Simulation summary

compound	space group	system	theory	E_g (HSE06+G0W0+SOC) [eV]	conduction band edge spin splitting (HSE06+G0W0 with SOC) [eV]	energy of the lowest unoccupied d state above the CBM (G0W0 on HSE06, with SOC) [eV]
Na2MnGeO4	Pc	start: HSE06	spin-polarised G0W0@HSE06 (with r2SCAN+U's spin-orbit coupling added)	4.87	0.00	3.28
RbCrF6	R-3	start: HSE06	spin-polarised G0W0@HSE06 (with r2SCAN+U's spin-orbit coupling added)	4.05	0.00	0.00